Simulation summary

Formula	System	Theory	Remark	net Bader charge on the Al atom [e]	Overall QTAIM (Bader) charge of the ligands [e]	Outward displacement Δz of the aluminum atom [angstrom]	Shortest Al–surface bond length [angstrom]	Remaining back-bond count of the Al atom to the surface
α-AlF3(01-12) at its fivefold-coordinated site	top Al atom (originally bonded to 5 F) carrying 2 C2H5 (the surface has 2 F fewer), lateral cell area of 1.92 nm²	r²SCAN+rVV10	-	2.46	-1.49	2.12	1.79	2
fluorinated α-Al2O3(0001), θ(F) = 15.3 nm⁻²	top Al atom (originally bonded to 3 O and 3 F) carrying 2 CH3CN, lateral cell area of 1.37 nm²	r²SCAN+rVV10	a state may be metastable	2.63	0.09	1.68	1.70	3